DFT results

compound	system	functional	remark	E_B(O 1s) (adsorbate-free surface E_vac = 0, calibrated to one experimental line) [eV]	O 1s relative binding energy (substrate line set to zero) [eV]
non-crystalline SiO2 carrying 4.1 Si-CH3 terminations per nm² of surface	O atom (in a molecule with no bond to the surface; bonded to C and Si; one of 3 alike) of intact adsorbed SiPh(OMe)3, adsorption density 0.69 nm⁻²	PBEsol ΔSCF on r²SCAN+rVV10 geometries	its lab check passed, but had no case like this; one small patch, and a learned potential made the glass	537.08	-0.22